Calculated properties

r2SCAN shifted to the HSE06 gap run on Ta4Pt5Sn5 (I-4) finished: n_∞ = 4.07, high-frequency dielectric constant = 16.5, refractive index at a wavelength of 589 nm = 6.14, optical anisotropy Δn in the long-wavelength limit = 0.007, birefringence value (Δn) at λ = 589 nm = 0.500, optical absorption edge at 1 μm⁻¹ (direct transitions only) = 1.92 eV
r2SCAN+rVV10 shifted to the HSE06 gap run on TlAgUS3 (Cmcm) finished: n_∞ = 2.67, high-frequency dielectric constant = 7.14, refractive index at a wavelength of 589 nm = 3.08, optical anisotropy Δn in the long-wavelength limit = 0.194, birefringence value (Δn) at λ = 589 nm = 0.562, optical absorption edge at 1 μm⁻¹ (direct transitions only) = 2.03 eV
r2SCAN+rVV10 shifted to the HSE06 gap run on TlZnInBr4 (P21/m) finished: n_∞ = 2.13, high-frequency dielectric constant = 4.55, refractive index at a wavelength of 589 nm = 2.23, optical anisotropy Δn in the long-wavelength limit = 0.107, birefringence value (Δn) at λ = 589 nm = 0.128, reciprocal dispersive power = 15
r2SCAN+rVV10 shifted to the HSE06 gap run on Hg2SiS4 (I-42m) finished: n_∞ = 2.49, high-frequency dielectric constant = 6.22, refractive index at a wavelength of 589 nm = 2.71, optical anisotropy Δn in the long-wavelength limit = 0.029, birefringence value (Δn) at λ = 589 nm = 0.046, optical absorption edge at 1 μm⁻¹ (direct transitions only) = 2.42 eV
r2SCAN+rVV10 shifted to the HSE06 gap run on C10H12O3 (P21) finished: n_∞ = 1.70, high-frequency dielectric constant = 2.88, refractive index at a wavelength of 589 nm = 1.73, optical anisotropy Δn in the long-wavelength limit = 0.129, birefringence value (Δn) at λ = 589 nm = 0.144, reciprocal dispersive power = 34
r2SCAN+rVV10 shifted to the HSE06 gap run on C32H40N2O4 (P1) finished: n_∞ = 1.73, high-frequency dielectric constant = 2.99, refractive index at a wavelength of 589 nm = 1.78, optical anisotropy Δn in the long-wavelength limit = 0.264, birefringence value (Δn) at λ = 589 nm = 0.327, reciprocal dispersive power = 19
r2SCAN shifted to the HSE06 gap run on Ca2AgSbS4 (Fmm2) finished: n_∞ = 2.82, high-frequency dielectric constant = 7.97, refractive index at a wavelength of 589 nm = 3.48, optical anisotropy Δn in the long-wavelength limit = 0.243, birefringence value (Δn) at λ = 589 nm = 0.414, optical absorption edge at 1 μm⁻¹ (direct transitions only) = 1.68 eV
r2SCAN+rVV10 shifted to the HSE06 gap run on PuBr2Cl5 (C2/m) finished: n_∞ = 2.16, high-frequency dielectric constant = 4.68, refractive index at a wavelength of 589 nm = 2.53, optical anisotropy Δn in the long-wavelength limit = 0.185, birefringence value (Δn) at λ = 589 nm = 1.015, optical absorption edge at 1 μm⁻¹ (direct transitions only) = 1.17 eV
r2SCAN+U shifted to the HSE06 gap run on NaTi2Cl6 (C2/m) finished: n_∞ = 2.20, high-frequency dielectric constant = 4.83, refractive index at a wavelength of 589 nm = 1.65, optical anisotropy Δn in the long-wavelength limit = 0.998, birefringence value (Δn) at λ = 589 nm = 0.705, optical absorption edge at 1 μm⁻¹ (direct transitions only) = 1.02 eV
r2SCAN shifted to the HSE06 gap + spin-orbit coupling run on BiGa2BO6 (C2/c) finished: n_∞ = 2.02, high-frequency dielectric constant = 4.07, refractive index at a wavelength of 589 nm = 2.08, optical anisotropy Δn in the long-wavelength limit = 0.095, birefringence value (Δn) at λ = 589 nm = 0.100, reciprocal dispersive power = 22
r2SCAN shifted to the HSE06 gap + spin-orbit coupling run on Ti2Ni2AlBi (I-42d) finished: n_∞ = 4.79, high-frequency dielectric constant = 22.9, refractive index at a wavelength of 589 nm = 4.56, optical anisotropy Δn in the long-wavelength limit = 0.029, birefringence value (Δn) at λ = 589 nm = 0.450, optical absorption edge at 1 μm⁻¹ (direct transitions only) = 1.00 eV
r2SCAN shifted to the HSE06 gap run on RhSbAs (P21/c) finished: n_∞ = 4.83, high-frequency dielectric constant = 23.4, refractive index at a wavelength of 589 nm = 5.03, optical anisotropy Δn in the long-wavelength limit = 0.408, birefringence value (Δn) at λ = 589 nm = 0.898, optical absorption edge at 1 μm⁻¹ (direct transitions only) = 0.78 eV
r2SCAN+U shifted to the HSE06 gap run on ZnMnTi(PO4)3 (Cc) finished: n_∞ = 1.81, high-frequency dielectric constant = 3.28, refractive index at a wavelength of 589 nm = 1.87, optical anisotropy Δn in the long-wavelength limit = 0.046, birefringence value (Δn) at λ = 589 nm = 0.048, reciprocal dispersive power = 15
r2SCAN+rVV10 shifted to the HSE06 gap run on LiAgCaBr4 (Imma) finished: n_∞ = 1.84, high-frequency dielectric constant = 3.40, refractive index at a wavelength of 589 nm = 1.88, optical anisotropy Δn in the long-wavelength limit = 0.050, birefringence value (Δn) at λ = 589 nm = 0.055, reciprocal dispersive power = 30
r2SCAN+U shifted to the HSE06 gap run on BaWF7 (P21/c) finished: n_∞ = 1.61, high-frequency dielectric constant = 2.60, refractive index at a wavelength of 589 nm = 1.64, optical anisotropy Δn in the long-wavelength limit = 0.022, birefringence value (Δn) at λ = 589 nm = 0.024, optical absorption edge at 1 μm⁻¹ (direct transitions only) = 3.78 eV
r2SCAN+rVV10 shifted to the HSE06 gap run on ordered ScSI0.5Cl0.5 (Pmm2) finished: n_∞ = 2.33, high-frequency dielectric constant = 5.43, refractive index at a wavelength of 589 nm = 2.51, optical anisotropy Δn in the long-wavelength limit = 0.142, birefringence value (Δn) at λ = 589 nm = 0.218, optical absorption edge at 1 μm⁻¹ (direct transitions only) = 2.80 eV
r2SCAN+rVV10 shifted to the HSE06 gap run on HPOF2 (Pbca) finished: n_∞ = 1.45, high-frequency dielectric constant = 2.11, refractive index at a wavelength of 589 nm = 1.46, optical anisotropy Δn in the long-wavelength limit = 0.013, birefringence value (Δn) at λ = 589 nm = 0.014, reciprocal dispersive power = 80
r2SCAN+rVV10 shifted to the HSE06 gap run on Cs10O3Br4 (I4/mmm) finished: n_∞ = 1.71, high-frequency dielectric constant = 2.93, refractive index at a wavelength of 589 nm = 1.75, optical anisotropy Δn in the long-wavelength limit = 0.029, birefringence value (Δn) at λ = 589 nm = 0.051, optical absorption edge at 1 μm⁻¹ (direct transitions only) = 3.25 eV
r2SCAN+rVV10 shifted to the HSE06 gap run on C14H20CoN10O8 (P-1) finished: n_∞ = 1.66, high-frequency dielectric constant = 2.76, refractive index at a wavelength of 589 nm = 1.68, optical anisotropy Δn in the long-wavelength limit = 0.296, birefringence value (Δn) at λ = 589 nm = 0.316, reciprocal dispersive power = 47
r2SCAN shifted to the HSE06 gap run on Sr3HfGe2O9 (P-3m1) finished: n_∞ = 1.94, high-frequency dielectric constant = 3.78, refractive index at a wavelength of 589 nm = 1.97, optical anisotropy Δn in the long-wavelength limit = 0.002, birefringence value (Δn) at λ = 589 nm = 0.001, reciprocal dispersive power = 46
r2SCAN shifted to the HSE06 gap run on Rb2CePd3F12 (R-3m) finished: n_∞ = 1.67, high-frequency dielectric constant = 2.79, refractive index at a wavelength of 589 nm = 1.72, optical anisotropy Δn in the long-wavelength limit = 0.183, birefringence value (Δn) at λ = 589 nm = 0.229, reciprocal dispersive power = 15
r2SCAN+U shifted to the HSE06 gap run on MgCoO(PO4) (P-1) finished: n_∞ = 1.90, high-frequency dielectric constant = 3.61, refractive index at a wavelength of 589 nm = 2.00, optical anisotropy Δn in the long-wavelength limit = 0.423, birefringence value (Δn) at λ = 589 nm = 0.588, optical absorption edge at 1 μm⁻¹ (direct transitions only) = 3.02 eV
r2SCAN shifted to the HSE06 gap run on TbYAg2Se4 (Cmm2) finished: n_∞ = 2.74, high-frequency dielectric constant = 7.50, refractive index at a wavelength of 589 nm = 3.06, optical anisotropy Δn in the long-wavelength limit = 0.080, birefringence value (Δn) at λ = 589 nm = 0.044, optical absorption edge at 1 μm⁻¹ (direct transitions only) = 2.32 eV
r2SCAN shifted to the HSE06 gap run on BiAuOTe (P4/nmm) finished: n_∞ = 4.18, high-frequency dielectric constant = 17.5, refractive index at a wavelength of 589 nm = 3.88, optical anisotropy Δn in the long-wavelength limit = 0.110, birefringence value (Δn) at λ = 589 nm = 1.061, optical absorption edge at 1 μm⁻¹ (direct transitions only) = 0.91 eV
r2SCAN+rVV10 shifted to the HSE06 gap run on K3TlPa2Te6 (C2/m) finished: n_∞ = 2.49, high-frequency dielectric constant = 6.22, refractive index at a wavelength of 589 nm = 2.76, optical anisotropy Δn in the long-wavelength limit = 0.279, birefringence value (Δn) at λ = 589 nm = 0.447, optical absorption edge at 1 μm⁻¹ (direct transitions only) = 1.83 eV
r2SCAN+U shifted to the HSE06 gap run on CdFe3(CO3)4 (P1) finished: n_∞ = 1.79, high-frequency dielectric constant = 3.20, refractive index at a wavelength of 589 nm = 1.82, optical anisotropy Δn in the long-wavelength limit = 0.217, birefringence value (Δn) at λ = 589 nm = 0.233, reciprocal dispersive power = 37
r2SCAN+rVV10 shifted to the HSE06 gap run on Ag2AlSbTe4 (I-4) finished: n_∞ = 3.31, high-frequency dielectric constant = 11.0, refractive index at a wavelength of 589 nm = 3.38, optical anisotropy Δn in the long-wavelength limit = 0.017, birefringence value (Δn) at λ = 589 nm = 0.782, optical absorption edge at 1 μm⁻¹ (direct transitions only) = 1.38 eV
r2SCAN+U shifted to the HSE06 gap run on GeVF4 (Pmn21) finished: n_∞ = 1.69, high-frequency dielectric constant = 2.87, refractive index at a wavelength of 589 nm = 1.73, optical anisotropy Δn in the long-wavelength limit = 0.026, birefringence value (Δn) at λ = 589 nm = 0.025, reciprocal dispersive power = 26
r2SCAN+rVV10 shifted to the HSE06 gap run on Cs4Zr3Se14 (C2/c) finished: n_∞ = 2.50, high-frequency dielectric constant = 6.23, refractive index at a wavelength of 589 nm = 2.82, optical anisotropy Δn in the long-wavelength limit = 0.246, birefringence value (Δn) at λ = 589 nm = 0.475, optical absorption edge at 1 μm⁻¹ (direct transitions only) = 2.30 eV
r2SCAN shifted to the HSE06 gap run on NaLiTeF6 (P42nm) finished: n_∞ = 1.62, high-frequency dielectric constant = 2.62, refractive index at a wavelength of 589 nm = 1.65, optical anisotropy Δn in the long-wavelength limit = 0.027, birefringence value (Δn) at λ = 589 nm = 0.022, reciprocal dispersive power = 28
r2SCAN shifted to the HSE06 gap run on Ca3NS (C2/c) finished: n_∞ = 2.59, high-frequency dielectric constant = 6.72, refractive index at a wavelength of 589 nm = 2.48, optical anisotropy Δn in the long-wavelength limit = 0.163, birefringence value (Δn) at λ = 589 nm = 0.551, optical absorption edge at 1 μm⁻¹ (direct transitions only) = 1.08 eV
r2SCAN+rVV10 shifted to the HSE06 gap run on C11H9ClO4 (P21) finished: n_∞ = 1.91, high-frequency dielectric constant = 3.66, refractive index at a wavelength of 589 nm = 2.08, optical anisotropy Δn in the long-wavelength limit = 0.641, birefringence value (Δn) at λ = 589 nm = 0.942, optical absorption edge at 1 μm⁻¹ (direct transitions only) = 2.93 eV